Computed values

Q: What does HSE06 give for (NO)(SO3F) (R3m)?
A: The calculated bandgap is 1.97 eV.

Q: What does r²SCAN give for ordered Li₃Sn₀.₅Ge₀.₅ (P4/mmm, no. 123)?
A: The volume per atom is 16.4 Å3/atom.

Q: What does r²SCAN give for the (21-32) facet of Ti₅Si₃C (P6₃/mcm, no. 193)?
A: The γ_surf is 2.39 J m-2.

Task: estimate the r2SCAN+rVV10 result for ScOBr (Pnma, no. 62).
Answer: B_0 38 GPa